## hydroxylated α-cristobalite SiO2(101) (single silanols, 4.9 OH/nm²), band of the S-H stretch of SH bonded to Hf (one mode per cell) at the reacting site after the step O-Hf(OMe)3* + H2S → O-Hf(OMe)2(SH)* + MeOH (earlier: Hf(OMe)4 monomer binds at O-H and loses OMe as MeOH), 1.6 nm² supercell
r2SCAN+rVV10 results
remark: such values missed their lab check in r2SCAN+rVV10; the product may have lower forms
ω_harm: 2688 cm⁻¹
Morse estimate of the anharmonic vibrational wave number: 2584 cm⁻¹
harmonic wavenumber ν̃ of the deuterated analogue (D instead of H): 1930 cm⁻¹